[DFT-HSE06] BeHg₄Te₅ [I4̄], +2.4% biaxial strain parallel to (001): computed energy gap = 0.48 eV
[DFT-PBEsol] CrPd₉Ag₂ [P4/mmm], ferromagnetically ordered: computed energy gap = 0.00 eV